orthorhombic Ti$_2$TaRu$_3$ (No. 65) | GGA-PBEsol | formation enthalpy: -0.61 eV per atom
tetragonal PbTi$_2$SnO$_6$ (No. 123) | mBJ (remark: doubtful) | effective mass of electrons: 0.85 mₑ